First-principles data

compound & case & theory & remark & adsorption energy (negative if bound) [eV] \\
\hline
HBr on Ge(111) terminated by one Cl atom per surface Ge atom & coverage 0.80 per nm², intact & RPBE-D3//r²SCAN+rVV10 & not checked against measurements & -0.16 \\
Zn(C2H5)2 on N(CH3)2/Mo(110) at a precoverage of 3.6 N(CH3)2/nm² & 1.12 nm² cell & rev-vdW-DF2 & this method missed its lab check on clean surfaces; the layer rearranges into a higher form than its reference, and a lower one may exist; an adsorbed state may be short-lived & -0.48 \\